Computed values

Formula & Case & Functional & Remark & O 1s core-level binding energy (CLBE, from the surface's pre-adsorption vacuum level, aligned to one measured peak) [eV] & O 1s core-level shift with respect to the substrate line [eV] \\
\hline
hydroxylated monoclinic HfO$_2$(-111) surface (2.3 terminal OH/nm², 2.3 bridging OH/nm²) & surface O atom (bonded to W of the adsorbate; accepting an H bond from O; 0.7 Å above the adsorbate-free surface's top heavy atom) beside the adsorbed product of the step O-H* + WCl5 → O-WCl4* + HCl, coverage 0.76 per nm² & PBEsol ΔSCF on r²SCAN+rVV10 geometries & its lab check passed, but had no case like this; the product may have lower forms & 536.30 & 0.95 \\